Calculated properties

Task: estimate the r2SCAN result for a Zn atom (bonded to 5 O; 3.05 Å from the defect) at interstitial H (charge -1; as H on metal; nearest metals Zn at 1.6 Å, Zn at 1.9 Å, Zn at 2.8 Å, Zn at 3.0 Å and In at 3.1 Å) in amorphous phase of In-Ga-Zn-O with 2:1:3 cation stoichiometry (remark: such values missed their lab check; a learned potential made the glass; the structure isn't a minimum in HSE06; usually not the lowest form at this charge; the sign means little, as η is near 1).
Answer: C_Q(⁶⁷Zn) 33.4 MHz and asymmetry ηQ of the quadrupole coupling tensor 0.91

Q: What does LAK on r2SCAN geometries give for a Zn atom (bonded to 4 O; 3.63 Å from the defect) at interstitial H (charge -1; as H on metal; nearest metals Zn at 1.7 Å, In at 2.0 Å, Zn at 2.4 Å, Ga at 3.2 Å and In at 3.2 Å) in amorphous In-Ga-Zn oxide (In:Ga:Zn = 4:2:3) (remark: such values missed their lab check; a learned potential made the glass; usually not the lowest form at this charge)?
A: The C_Q(⁶⁷Zn) is 21.6 MHz.